formula, case, theory, remark, surface stress along the cell's 5.13 Å edge (positive if tensile) [N/m], surface stress perpendicular to the cell's 5.13 Å edge (positive if tensile) [N/m], magnitude of the shear surface stress along the cell's 5.13 Å edge [N/m]
"m-ZrO2 (011) slab in vacuum (P21/c, 8 cation layers)", "38 Å² surface cell, 3 HF added to each of the top and bottom faces", r2SCAN+rVV10, not checked against measurements, -0.45, 0.41, 0.38